| formula | symmetry | case | functional | remark | result |
|---|---|---|---|---|---|
| PdSc3 | Cmcm | - | PET-OMat-S (machine-learned potential) | without LO-TO splitting | highest Γ-point phonon frequency 214 1/cm |
| ordered Cd0.75Hg0.25Se0.5Te0.5 | Amm2 | - | sX-LDA | - | photon energy at which the absorption coefficient reaches 10 μm⁻¹ 2.151 eV; power reflection coefficient at 589 nm 26.27 %; index of refraction n for 589 nm light 3.032; extinction coefficient at 589 nm 0.439; index of refraction n for 193 nm light 1.906; extinction coefficient at 193 nm 1.653 |
| RuV7 | I4/mmm | uniaxial [001] strain of -1.5% | SOGGA11 | - | N(E) within ~0.2 eV of EF 1.242 states/eV per atom; energy relative to the unstrained structure 2.181 meV per atom; axial stress under uniaxial loading (tensile positive) -3.017 GPa |
| Bi2Sr2O7 | C2/m | at the lattice parameters of Ba2Bi2O7 | HSE06 hybrid DFT | - | calculated band gap 2.29 eV |
| In6Se5S | P3m1 | - | rev-vdW-DF2 | - | incompressibility 26 GPa |
| Sn3CuO4 | P4mm | - | rev-vdW-DF2 | - | cell volume per atom 16.7 A^3/atom |
| ordered PbS0.5Te0.5 | Pmc2_1 | - | AM05 | - | cell volume per atom 37.5 A^3/atom |
| ordered Sn0.5Si2.5C | Pmm2 | - | DFT (PBEsol) | - | heat of formation 0.42 eV atom⁻¹ |
| Y2AsSb | P3m1 | - | HSE06 hybrid DFT | - | calculated band gap 0.00 eV |
| NiPtBa2S6 | Fm-3m | - | r2SCAN meta-GGA | - | lattice parameter a 9.488 Å; density 5.605 g/cc; mean nearest-neighbour distance 2.543 Å; min. Pt–1NN distance 2.415 Å; first-shell Pt bond distance (max.) 2.415 Å |
| FeK2Se2 | Ibam | - | PBEsol+DMFT | - | maximum PM-phase persistent d-shell moment 3.774 μB; maximum equal-time d-shell moment 3.807 μB |
| Sb3GaS4Te2 | Cm | - | rMS-RPBEl | - | N(E) within ~0.2 eV of EF 0.264 states/eV per atom |